{"formula": "a-SiO2 with 4.1 surface OH sites per nm²", "case": "band of the antisymmetric Si-C stretch of CH3 bonded to Si (mixed with the rock of CH3 bonded to Si; skeletal bend at Si bonded to two C, N and O; one mode per cell) at the reacting site before the step O-H* + O-SiMe2(NMe2)* → (O)2SiMe2* + HNMe2 (earlier: SiMe2(NMe2)2 binds at O-H and loses NMe2 as HNMe2), simulation cell of 1.5 nm²", "xc": "PBEsol", "remark": "not checked against measurements; one small patch, and a learned potential made the glass", "IR band intensity per simulation cell (electric field along the surface normal) [km/mol]": 0.0}
{"formula": "otherwise hydrogen-saturated 2×1 silicon (001) surface", "case": "band of the Si-Si stretch of SiH2 bonded to two Si (mixed with the Si-Si stretch of SiH3 bonded to Si; motion of the slab's own bonds; one mode per cell) at the reacting site after the step Si2H6(g) → Si2H5* + H* (at the two atoms of one dimer (bare Si and bare Si)), simulation cell of 2.4 nm²", "xc": "r2SCAN+rVV10", "remark": "not checked against measurements; this method's intensities are noisy on Si and Ge, and weak ones by twofold or more; the product may have lower forms", "IR band intensity per simulation cell (electric field along the surface normal) [km/mol]": 0.2}
{"formula": "β-Si3N4(10-10) with surface densities of 4.5 nm⁻² for NH2 and 4.5 nm⁻² for NH", "case": "band of the antisymmetric N-H stretch of hydrogen-bonded NH2 bonded to Si (6 modes per cell), simulation cell of 1.3 nm²", "xc": "r2SCAN+rVV10", "remark": "not checked against measurements", "IR band intensity per simulation cell (electric field along the surface normal) [km/mol]": 0.2}